Simulation summary

| compound | space group | system | theory | remark | result |
|---|---|---|---|---|---|
| polar orthorhombic (Pca21) ZrO2 with V on 12.5% of the cation sites and compensating vacancies on 3.12% of the cation sites | - | stress-free, one quasi-random Zr27V4O64 cell | r²SCAN+rVV10 | - | mean static permittivity (at fixed strain) 30.3; static permittivity along the long axis a (at fixed strain) 23.2; static permittivity along b (at fixed strain) 30.2; static permittivity along the polar axis c (at fixed strain) 37.6 |
| W2B (ditungsten boride) | I4/mcm | - | RPBE//rev-vdW-DF2 | not checked against measurements | harmonic free energy of formation at 200 °C -0.282 eV/atom; harmonic free energy of formation at 300 °C -0.285 eV/atom; harmonic free energy of formation at 400 °C -0.288 eV/atom |
| gaseous Mo(NtBu)Br | - | name: bromo(tert-butylimido)molybdenum | B2GP-PLYP-D3(BJ)//ωB97X-D3(BJ) | not checked against measurements; spin-contaminated | vertical ionization energy 7.90 eV; adiabatic ionization energy 7.22 eV; vertical electron affinity 1.26 eV; adiabatic electron affinity 1.37 eV; anion vertical detachment energy 1.42 eV |
| amorphous Ta2O5 surface with an OH density of 4.7 nm⁻² | - | reaction O-H* + Mo(NtBu)2(NMe2)2 → O-Mo(NtBu)2(NMe2)* + HNMe2 (Mo(NtBu)2(NMe2)2 = bis(tert-butylimido)bis(dimethylamido)molybdenum), A = 1.27 nm², P = 10 Pa | transition-state theory on rev-vdW-DF2//r²SCAN+rVV10 | this method missed its lab check on sticking probabilities; a lower, reacted state exists; an upper limit; crowded by its periodic images; no saddle was found; one patch of a glass that a learned potential made; the slab has a lower form | log10 of the net rate per site in s⁻¹, ignoring competing reactions (150 °C) 4.2; log10 of the net rate per site in s⁻¹, ignoring competing reactions (250 °C) 4.1; log10 of the net rate per site in s⁻¹, ignoring competing reactions (350 °C) 4.1; log10 of the net rate per site in s⁻¹, ignoring competing reactions (450 °C) 4.0 |
| gaseous GeHFCl | - | name: chlorofluorogermyl radical | ωB97X-D3(BJ) | - | Hirshfeld charge on the Ge atom 0.41 e; Hirshfeld charge on the H atom -0.02 e; Hirshfeld charge on the F atom -0.24 e; Hirshfeld charge on the Cl atom -0.15 e; Hirshfeld spin population on the Ge atom 0.68; Hirshfeld spin population on the H atom 0.13 |
| low-cristobalite SiO2(101) (single-silanol coverage: 4.9 nm⁻²) | - | band of the symmetric N-H stretch of NH2 bonded to Hf (one mode per cell) at the reacting site after the step O-HfCl3* + NH3 → O-HfCl2(NH2)* + HCl (earlier: HfCl4 binds at O-H and loses Cl as HCl), 1.6 nm² surface cell | r²SCAN+rVV10 | the product may have lower forms | mean length of the stretching bonds 1.015 Å; Cartesian force constant between the bond's two atoms (along the bond) 41.2 eV/Å² |
| the aqueous oxidation of the Si-H bond of Si(GeH3)2(OH)-H (a cluster model of SiGe) by peracetic acid | - | 3 further explicit waters, etchant at 1 mol/L, multistep oxidation | r²SCAN-D4/SMD//B3LYP-D4 | this method missed its lab check | Gibbs energy of the product complex relative to the separated reactants (25 °C) -417.9 kJ/mol |
| loss of one H atom from adsorbed PH3 to the Ni/Si-terminated NiSi(111) surface, leaving PH2* and H* | - | - | RPBE//rev-vdW-DF2 | - | activation barrier from the adsorbed reactant 0.42 eV; energy of the transition state relative to the gas-phase reactant 0.10 eV |